With DD-PBE0 on HSE06 geometries, we obtain for the carbon-silicon pair (C_O–Si_Zr) in baddeleyite (zirconium oxide) (charge +1, spin 1/2, on the O site with 4 Zr at a mean 2.21 Å, about C1 symmetry, nucleus: O with 3 Zr at 2.07 to 2.14 Å, 2.74 Å from the atom with the most spin) (remark: this charge is never the stable one) an isotropic ¹⁷O hyperfine constant A_iso of -13.8 MHz, an electron–nuclear dipolar coupling constant T for ¹⁷O (A∥ = A_iso + 2T) of -3.43 MHz, a CQ(¹⁷O) of -1.07 MHz and a spin-up minus spin-down electron count in the atom's Voronoi cell of 0.024 electrons. With PBEsol on HSE06 geometries, we obtain for interstitial H (charge -1; 7.9 Å into the Si0.5Ge0.5 from the interface; nearest its centre are H at 0.0 Å, Si at 1.6 Å and Si at 2.4 Å) in a stack of SiO2 on (001)-oriented Si0.5Ge0.5 strained to match the silicon lattice (remark: atoms' shifts narrowly missed their lab check; one small model of the interface; the alloy is an ordered stand-in) an initial-state Si 2p binding energy shift due to the defect, for a single atom 4.4 Å from the defect centre of -0.23 eV, an initial-state Ge 2p binding energy shift due to the defect, for a single atom 4.5 Å from the defect centre of -0.20 eV and an initial-state Si 2p binding energy shift due to the defect, for a single atom 4.5 Å from the defect centre of -0.24 eV. With DD-r²SCAN, we obtain for the magnesium-hydrogen pair (Mg_Al–H_i) in rhombohedral lanthanum aluminum oxide (global-minimum configuration found for each charge state) (remark: rough, as the host's stress is far from linear; not checked against measurements) a relaxation volume at charge -2, Fermi level at the top of the valence band of 14.8 Å3, a V_rel (q = -2, EF = CBM) of 17.5 Å3, a change in formation energy per unit tensile biaxial strain in the (001) plane for charge state -2 with the Fermi level at the valence band maximum of -292 meV/%, a dE_f/dε for uniaxial stress ∥ [100] (ε > 0 in tension, q = -2, EF = E_VBM, min. over orientations) of -240 meV/% and a formation energy change per unit tensile strain under [100] uniaxial stress, highest value over orientations, q = -2, EF at the valence band maximum of 27 meV/%. Calculations on the dissociation of Rh(cyclo[C(CH2)CHCHCHCH])(CHD)* into Rh(CHD)* and cyclo[C(CH2)CHCHCHCH]* on the Rh(111) surface (chd: 1,3-cyclohexadiene) with harmonic transition-state theory on rev-vdW-DF2 (remark: this method missed its lab check on barriers; an adsorbate's ring lies on the surface, and has nearly left its metal; no saddle, as the path falls straight to the products) yield a base-10 logarithm of the forward reaction rate constant in s⁻¹ at 200 °C of 10.7, a base-10 logarithm of the forward reaction rate constant in s⁻¹ at 300 °C of 11.1 and a base-10 logarithm of the forward reaction rate constant in s⁻¹ at 400 °C of 11.3. With TASK on r²SCAN geometries, we obtain for Si3Ge (P-4m2) doped with antimony to 3.8×10²⁰ cm⁻³ (1.04% of the silicon sites) (ordered (non-random) alloy, ordered array of neutral dopants, site adjacent to 2 Si and 2 Ge atoms, undoped-host r2SCAN cell, site point group C2v, SOC off) (remark: the same calculation in HSE06 missed its lab check; another form is close in energy, and other methods may prefer it; the sampled k-points may miss some valleys) an optical effective mass m*_opt of the dopant-free host with as many extra electrons and a uniform neutralizing background of 0.431 m_0 and an unscreened plasma energy ħω_p of the undoped host at the same electron density in jellium of 1.10 eV. With rev-vdW-DF2//r²SCAN+rVV10, we obtain for the reaction H(surface) + 1/2 F2(g) → F(surface) + 1/2 H2(g) on diamond(111), with one H on each top C atom, after replacing 1.1 H per nm² by F (0.88 nm² surface cell) (remark: r2SCAN+rVV10 missed its lab check on metals) a mean differential reaction energy over the range from zero to this coverage of -2.09 eV. With RPBE on r²SCAN+rVV10 geometries, we obtain for single V atom on free-standing ML 1H-MoSe2 with a pair of nearest-neighbour vacant Se columns (remark: not checked against measurements; leaving the opening costs more) a penetration barrier through the sheet from the landing site of 0.87 eV and a barrier to cross the sheet from its most stable binding site of 0.67 eV. With r²SCAN, we obtain for the lithium-vacancy pair (Li_Ga–V_N) in hexagonal gallium mononitride (net charge -1 e) (remark: such values missed their lab check, which had only other elements) an initial-state Ga 2p core-level binding energy shift relative to the pristine crystal for an atom 2.4 Å from the defect center of 0.21 eV, an initial-state chemical shift of the Ga 2p binding energy with respect to the defect-free host, averaged over 2 atoms located 2.5 Å from the center of the defect of 0.21 eV, an initial-state chemical shift of the Ga 2p binding energy with respect to the defect-free host, averaged over 5 atoms located 3.3 Å from the center of the defect of -0.62 eV and an initial-state chemical shift of the Ga 2p binding energy with respect to the defect-free host, averaged over 3 atoms located 3.9 Å from the center of the defect of -0.60 eV. Calculations on an O atom (bonded to 3 Zn; to 4 Zn without the defect; 1.65 Å from the defect) at interstitial H (charge +1; as a hydroxyl; nearest metals Zn at 2.4 Å, Zn at 2.5 Å, Zn at 2.5 Å, Zn at 2.6 Å and Zn at 2.6 Å) in amorphous ternary oxide containing gallium and zinc in a mole ratio of 1 to 5 with r²SCAN (remark: such values missed their lab check; a learned potential made the glass) yield an oxygen-17 quadrupolar coupling C_Q of 3.68 MHz and a quadrupole asymmetry parameter η of 0.82. Calculations on solid Bi(C8H18PS2)3 (C8H18PS2 has SMILES CC(C)CP(=S)([S-])CC(C)C) (molecular crystal, space group P21/c, 4 formula units per primitive cell) with r²SCAN-D4//rev-vdW-DF2 (remark: the same calculation in rev-vdW-DF2 missed its lab check on differences between like compounds) yield a ΔE_sub (static, no vibrations) of 172.8 kJ/mol, a ΔH_sub(298 K) estimated as ΔE_static − 2RT of 167.8 kJ/mol and a D4 contribution to ΔE_sub (static) of 125.2 kJ/mol. With ωB97M-V/SMD//B3LYP-D4 with no outer waters, we obtain for [Cr(C6H4O2)2(H2O)2]⁻(aq) (octahedral, quartet, ligand bound by 4 phenolic O; ligand, in any protonation state: catecholate) a lowest Wiberg bond order from Cr to the ligand's phenolic O of 0.44, a highest Wiberg bond order from Cr to the ligand's phenolic O of 0.50, a min. Cr–O(aqua) Wiberg bond order (WBO) of 0.23 and a maximum Cr–OH₂ Wiberg bond index of 0.24. With rev-vdW-DF2, we obtain for an isolated Mn atom on TiN(111) precovered with 1 ML of NH at the next-layer N positions (remark: the same calculation in r2SCAN+rVV10 missed its lab check on metal adatoms; functionals disagree on its spin; an idealized termination) an adsorption energy relative to the free atom (negative = bound) of -2.292 eV.